{"formula": "bare Cu(111)", "case": "surface Cu atom (bonded to 9 Cu, and to Si of the adsorbate; level with the adsorbate-free surface's top heavy atom; Cu-Cu 2.49 to 2.59 Å, Cu-adsorbate Si 2.27 Å; one of 2 alike) beside intact adsorbed SiF2, coverage 1.14 per nm²", "xc": "r2SCAN ΔSCF on r2SCAN+rVV10 geometries", "remark": "its lab check passed, but had no case like this", "Cu 2p3/2 core-level binding energy relative to E_F (calibrated against one experimental peak) [eV]": 933.19, "Cu 2p3/2 chemical shift referenced to the substrate's own Cu 2p3/2 line [eV]": 0.38, "initial-state contribution to the Cu 2p3/2 core-level shift relative to the substrate peak [eV]": 0.52, "Cu 2p3/2 core-level shift from the substrate line (final-state part only) [eV]": -0.14}